DFT results

Crystal	Method	Remark	Nearest-neighbour distance to Al at the foot of the step [angstrom]	Absolute value of the Hirshfeld magnetic moment at the step's foot [μ_B]
stepped Al(100) surface with a single Ta adatom at a close-packed step	r2SCAN+rVV10	the adatom is metastable, as it's lower once it enters or rearranges the surface	2.53	0.63